Computed values

crystal, symmetry, functional, result
AlSBr, "Pca21, orthorhombic", r²SCAN+rVV10, Al 3p electron count per atom (filled states) 1.6; S 3p electron count per atom (filled states) 4.7; centre of gravity of the occupied S 3p states with respect to the top of the valence band -2.67 eV; Br 4p electron count per atom (filled states) 5.4; centre of gravity of the occupied Br 4p states with respect to the top of the valence band -1.19 eV
CH8N3O3P, "P21, monoclinic", r²SCAN+rVV10, principal EFG component Vzz at the C site 2.87 ×10²¹ V/m²; EFG asymmetry (C) 0.07; principal EFG component Vzz at the P site 4.24 ×10²¹ V/m²; EFG asymmetry (P) 0.35
TiTa3Ru4, "Pmmm, orthorhombic", r2SCAN, net spin moment with SOC 1.18 μB per formula unit
Y2IrPd3Ge4, P4mm, r2SCAN, unscreened Drude plasma frequency ħω_p 4.49 eV; lowest principal unscreened plasma frequency 2.69 eV; lowest plasmon energy 15.84 eV; localised surface plasmon Q factor (−ε1/ε2) for 633 nm light 0.59; αs (opaque sample) 40 %; luminous transmittance of a 10 nm thick film 44 %